Computed values

Formula & Functional & Remark & Result \\
\hline
GaSb (111)A on top of CaAgAs (101̄0) & r2SCAN+rVV10 & - & work of separation W_sep 1.30 J m-2; shortest nearest-neighbor distance across the interface 2.48 Å \\
ZrC (100) on top of Cu (100), coincidence cell 4 & r2SCAN+rVV10 & - & work of separation W_sep 2.24 J m-2; shortest nearest-neighbor distance across the interface 2.08 Å; contact potential difference Φ(ZrC) − Φ(Cu) -0.907 eV \\
Mg(0001) on LaOCl(001) (matlockite structure) & r2SCAN+rVV10 & this method failed a lab check: a work of adhesion's change between two substrates & work of separation W_sep 0.220 J m-2; adhesion work (no more than twice the surface energy of the metal) 0.225 J m-2; wetting angle θ 131 deg \\
Immm LiC(112) on Fm-3m MgO(100) & r2SCAN+rVV10 & - & work of separation W_sep 0.499 J m-2; shortest nearest-neighbor distance across the interface 2.07 Å; interface dipole potential 0.639 eV \\